LiTbP4O12 (C2/c)
functional: r2SCAN
CBM effective mass: 0.54 m₀

Sr4PBr5 (No. 12)
functional: r2SCAN+rVV10
m*_h,b: 0.47 m₀
effective hole mass along the crystallographic c axis: 3.9 m₀

Ba2SrPt7B2 (No. 166)
functional: r2SCAN
density of states at the Fermi level with spin-orbit coupling: 0.19 per eV per atom

TbCoGe (No. 62)
functional: r2SCAN
highest spin magnetic moment μ_spin in any atom-centred sphere with 4f moments left out: 1.37 Bohr magnetons
average spin splitting in the highest 1 eV of occupied states: 0.037 eV
mean spin-splitting energy over the first 1 eV of the unoccupied bands: 0.058 eV
highest degree of spin polarisation of an electric current: 27 %
stabilization energy of the best altermagnetic state over the best competing magnetic state: 0.5 meV per magnetic atom